Computed values

- molybdenum substituted for silicon at the (101) twin boundary in MnP-structured NiSi, 0.99 solute atoms per nm²: r²SCAN (remark: not checked against measurements; a lower structure may exist) segregation energy from the same sort of site in bulk NiSi (negative if bound) at the most stable site -1.24 eV